Simulation summary

[DFT-r2SCAN] Sr3Ir7Zn2 (space group R-3m): Sr 4d partial density of states at the Fermi level per eV per Sr atom = 0.095, Ir 5d partial density of states at the Fermi level per eV per Ir atom = 0.99, Zn 3d partial density of states at the Fermi level per eV per Zn atom = 0.020
[r2SCAN+rVV10 shifted to the HSE06 gap] ordered Cs₁.₅Rb₀.₅MgCl₄ (space group No. 164): n_⊥c (λ = 589 nm) = 1.58, refractive index along the c axis at 589 nm = 1.60
[DFT-r2SCAN] Ni1 Pt1 Pu1 U1 (space group No. 216): U 6d orbital occupancy per atom = 2.8, band center ε_6d − E_F of occupied U states = -3.16 eV, U 5f orbital occupancy per atom = 3.0, band center ε_5f − E_F of occupied U states = -1.23 eV, Pu 6d orbital occupancy per atom = 2.6, band center ε_6d − E_F of occupied Pu states = -2.88 eV
[DFT-r2SCAN] Bi1 Ca2 N1 Sn1 (space group No. 123): bandwidth of hyperbolic dispersion = 0.00 eV, mean imaginary dielectric constant ε₂ due to interband transitions at wavelengths of 800 to 2500 nm = 32
[DFT-r2SCAN] Cu1 La1 Mg2 (space group No. 63): unscreened Drude plasma energy = 3.40 eV, lowest bare plasma energy over all polarisations = 3.09 eV, lowest bulk plasmon energy = 11.37 eV, −ε′/ε″ (633 nm) = 0.55, absorptance averaged over the solar spectrum in the opaque limit = 35 %, visible light transmittance of a 10 nm film = 23 %
[DFT-r2SCAN] N7 Ra1 Si4 Yb1 (space group No. 186): valence-band separation E_v1 − E_v2 within the VBM spin channel = 0.00 eV
[r2SCAN+rVV10] AgC12N2H8Cl (space group C2): m_e* = 3.50 m0
[DFT-r2SCAN] Sc1 Sn1 Zr2 (space group No. 123): plasma energy ħω_p = 3.40 eV, Fermi velocity v_F (rms) = 2.95 ×10⁵ m/s, λ × ρ_0 = 13.7 ×10⁻¹⁶ Ω m², minimum plasma energy ħω_p = 3.29 eV, maximum plasma frequency = 3.46 eV, ρλ along the most favorable axis = 13.3 ×10⁻¹⁶ Ω m²
[DFT-r2SCAN] Ce5Gd2O13 (space group R3m): m_e* = 12.00 m0
[DFT-r2SCAN] Ce1 Li6 N6 U2 (space group No. 147): Ce 5d orbital occupancy per atom = 1.5, band center ε_5d − E_F of occupied Ce states = -3.98 eV, Ce 4f orbital occupancy per atom = 1.1, band center ε_4f − E_F of occupied Ce states = -0.89 eV, U 6d orbital occupancy per atom = 1.9, band center ε_6d − E_F of occupied U states = -4.39 eV
[DFT-r2SCAN] Cu12 Ge3 Zn1 (space group No. 123): density of states at the Fermi energy = 0.30 per eV per atom
[r2SCAN shifted to the HSE06 gap+SOC] Ba1 Bi4 O15 Ti4 (space group No. 139): direct absorption onset at α = 1 μm⁻¹ = 3.56 eV, calculated absorption onset relative to the band gap = 0.87 eV, direct absorption onset at α = 10 μm⁻¹ = 3.96 eV, α_direct at λ = 589 nm = 0.00 per μm, photovoltaic efficiency limit of a 0.5 μm film from direct optical transitions = 1.3 %
[r2SCAN+U] K3 Mn1 O4 (space group No. 198): net magnetic moment μ = 0.25 μB per atom
[DFT-r2SCAN] Cu1 Ga1 Pd1 Pt1 (space group No. 216): total DOS at the Fermi energy calculated with SOC = 0.40 per eV per atom
[DFT-r2SCAN] Ba1 Cu2 O7 Sr1 Tl1 Y1 (space group No. 6): net magnetic moment μ = 0.00 μB per atom
[r2SCAN+rVV10] F6 H3 O1 Sb1 (space group No. 199): energy above the convex hull = 0.0 meV per atom, cohesive energy = 3.66 eV atom⁻¹, mass per unit volume = 3.44 g/cc, energy of formation including the spin-orbit interaction = -2.025 eV atom⁻¹